We ran rev-vdW-DF2 on SbSe (C2/m, no. 12) and found that its volume is 29.2 Å³/atom. When a MnMo$_{2}$V$_{6}$(001) slab (C2/m, no. 12) (t$_{film}$ = 12.6 Å) is calculated with r²SCAN, the surface energy is 3.22 J/m2. We ran GGA-PBEsol on Al$_{4}$Cu$_{4}$WTa$_{3}$ (Cm, no. 8) and found that its density of states within about 0.4 eV of the Fermi level is 0.425 states/eV per atom. We ran HSE on Zn$_{Ge}$ in V$_{5}$B$_{2}$Ge (Fmmm, no. 69) (sublattice concentration 1/4) and found that its density of states within about 0.4 eV of the Fermi level is 0.357 states/eV per atom. We ran GGA-PBEsol on neutral V$_{Ga}$ (next to 6 Mg and 3 Sc) in GaScMg (P31m, no. 157) (27-site supercell) and found that its density of states within about 0.4 eV of the Fermi level is 0.507 states/eV per atom. When a neutral Ba vacancy (site 2 of 2) in Ba3ZrTi2O9 (Amm2) (30-atom cell, from the pure elements) is calculated with r2SCAN+rVV10, the defect formation energy is 10.48 eV. We ran BEEF-vdW on Se$_{O}$ (site 2 of 3) in Hf$_{3}$Sr$_{2}$O$_{8}$ (C2/m, no. 12) (sublattice concentration 1/16) and found that its calculated widest gap near the Fermi level is 3.581 eV and its calculated gap between filled and empty levels is 3.581 eV. We ran WC on Pt$_{Pd}$ (12-fold site) in Pd$_{5}$La$_{3}$Si (C2/m, no. 12) (sublattice concentration 1/20) (remark: doubtful: it includes the strain energy of another functional's geometry) and found that its substitution energy is -0.43 eV. We ran LDA on Zr6VTe2 (P-62m) and found that its density of states within about 0.4 eV of the Fermi level is 0.862 states/eV per atom. We ran MACE-MPA-0 (machine-learned potential) on an AgCa$_{2}$(100) slab (I4/mmm, no. 139) (t$_{film}$ = 9.2 Å) and found that its surface energy is 0.60 J/m2. We ran r2SCAN+D3(BJ) on a neutral Zn-on-Si antisite in Nb4ZnSi (P4/mcc) (24-atom cell) and found that its density of states within about 0.4 eV of the Fermi level is 0.647 states/eV per atom. We ran r2SCAN+SOC on Ba2Sr6Ca (C2/m) (remark: doubtful: it includes the strain energy of another functional's geometry) and found that its energy of formation is 0.02 eV/atom. We ran r²SCAN on Au substituting for Pd in PtPd2In (P4/mmm) (25% Au) and found that its lattice constant c is 4.077 Å, its mean distance from the doped site to its 12 nearest neighbours is 2.855 Å and its change in volume per atom is 2.027 %. We ran HISS+SOC on a TaMg$_{2}$N$_{3}$(010) slab (C2/m, no. 12) (t$_{film}$ = 13.9 Å) and found that its calculated band gap is 1.64 eV. We ran r2SCAN+SOC on a SrLi$_{2}$AsH(100) slab (Cmcm, no. 63) (t$_{film}$ = 4.2 Å) and found that its electron affinity is 1.81 eV. When Al$_{4}$NiLaGe$_{2}$ (R-3m, no. 166) is calculated with r²SCAN, the density of states within about 0.4 eV of the Fermi level is 0.220 states/eV per atom.